Computed values

The (110) surface of BeH2 (beryllium hydride) (No. 122) (slab thickness = 5.6 Å) was studied in HSE06, where its calculated energy band gap equals 5.33 eV.
A germanium dopant on a silicon site (Ge(Si)) (next to 4 Ni, 2 Rh and 4 Si) in RhNiSi2 (rhodium nickel silicide) (No. 99) (1-in-16 replacement) was studied in SG4, where its ΔE_sub equals 0.62 eV.
Within r²SCAN-L, neutral indium on the ytterbium site (In(Yb)) in C15b-type YbCu4In (supercell size: 24 atoms, reference: pure elements) (remark: doubtful: it includes the strain energy of another functional's geometry) is found to have a formation energy E_f of 1.73 eV.
The (11-20) surface of Ba2PtSi (barium platinum silicide) (No. 160) (slab thickness = 8.6 Å) was studied in PBEsol, where its work function Φ equals 2.46 eV.
VMnCoSi (vanadium manganese cobalt silicide) (No. 216) was studied in PBEsol (remark: without LO-TO splitting), where its ω_max(Γ) equals 352 cm^-1.
Within LDA, the (11-20) surface of InAl3PAs3 (R3m) (10.1 Å film) (remark: doubtful: it includes the strain energy of another functional's geometry) is found to have an E_surf of 0.86 J/m^2.
Within PBEsol, a bromine dopant on a sulfur site (Br(S)) (site 3 of 3) in Ag2 Ge1 Pb1 S4 (No. 40) (x_Br = 12.5%) (remark: doubtful) is found to have a calculated largest spacing between adjacent energy levels near the Fermi level of 0.563 eV. Experiment gives undoped Ag2 Ge1 Pb1 S4 (orthorhombic, Ama2) a band gap of 1.68 eV.
Within MACE-MPA-0 (machine-learned potential), the (010) surface of MnFe3Co (Cm) (3.9 Å film) is found to have an E_surf of 2.22 J/m^2.